First-principles data

Calculations on Ag2AuSiS4 (I-42m) with r²SCAN yield an imaginary part of the interband dielectric function at 0.5 eV of 8.0, an imaginary part of the interband dielectric function at 0.75 eV of 7.8, an imaginary part of the interband dielectric function at 1 eV of 10, an imaginary part of the interband dielectric function at 1.25 eV of 5.7, an imaginary part of the interband dielectric function at 1.5 eV of 1.6 and an imaginary part of the interband dielectric function at 2 eV of 1.8. Calculations on Ta5Au (Cmmm) with r²SCAN yield an imaginary part of the interband dielectric function at 3 eV of 15 and an imaginary part of the interband dielectric function at 5 eV of 12.